According to r2SCAN+rVV10, a neutral Cu-on-Ni antisite (site 2 of 2) in Ni2CuAl3 (space group P21/m) (24-atom cell) has a density of states within about 0.4 eV of the Fermi level of 0.260 states/eV per atom.
According to BEEF-vdW, orthorhombic InCuTe$_{2}$ (space group #31) has a density of states within about 0.4 eV of the Fermi level of 0.118 states/eV per atom.
At the HSE level, Si replacing Al in hexagonal AlRuTi$_{6}$C$_{4}$ (space group #187) (1 out of 4) shows a density of states within about 0.4 eV of the Fermi level of 0.284 states/eV per atom.
According to GGA-PBEsol, a neutral vacancy on the Ti sublattice (site 1 of 6) in triclinic Cr$_{2}$Ti$_{6}$C$_{3}$N$_{5}$ (space group #1) (calculated in a cell of 32 atoms) has a density of states within about 0.4 eV of the Fermi level of 0.389 states/eV per atom, a spin polarisation near the Fermi level of 11.85 %, a net spin moment of the cell of 4.429 μB and a largest spin moment on one atom of 1.783 μB.
At the vdW-DF3-opt1 level, trigonal Mo$_{6}$Nb$_{2}$C$_{3}$N$_{5}$ (space group #156) shows a density of states within about 0.4 eV of the Fermi level of 0.337 states/eV per atom.
According to r2SCAN+SOC, La replacing Ba in orthorhombic Cd$_{2}$Ba (space group #74) (1 out of 8) has a density of states within about 0.4 eV of the Fermi level of 0.763 states/eV per atom.
At the r²SCAN level, a neutral B interstitial in LaAu4Sb (space group F-43m) (24-atom cell) shows a density of states within about 0.4 eV of the Fermi level of 0.359 states/eV per atom.
According to GGA-PBEsol, Mn substituting for Ti (next to 1 Rh and 12 Ti) in Ti5Rh (space group P4/mmm) (1 in 20) has a density of states within about 0.4 eV of the Fermi level of 1.223 states/eV per atom.
According to HSE, Si replacing C (next to 3 Ti and 3 V) in monoclinic V$_{3}$Ti$_{5}$C$_{2}$N$_{2}$ (space group #8) (1 out of 4) has a density of states within about 0.4 eV of the Fermi level of 0.415 states/eV per atom.
At the MS2 level, orthorhombic Ir$_{2}$Zr$_{2}$Ca (space group #69) shows a density of states within about 0.4 eV of the Fermi level of 0.645 states/eV per atom.
At the GGA-PBEsol level, Ba3Mg6Pt3AgAu2 (space group Fmm2) shows a density of states within about 0.4 eV of the Fermi level of 0.427 states/eV per atom and an energy of mixing from BaMg2PtAu and BaMg2PtAg in the I4mm structure of 0.102 meV/atom.
At the GGA-PBEsol level, a neutral Ga antisite on the Au site (site 2 of 3) in tetragonal GaZn$_{3}$Au$_{4}$Sr$_{2}$ (space group #115) (calculated in a cell of 30 atoms) shows a density of states within about 0.4 eV of the Fermi level of 0.425 states/eV per atom.